Computed values

orthorhombic ScNbSi (space group Pnma, #62)
functional: r2SCAN
bulk modulus B0: 124 GPa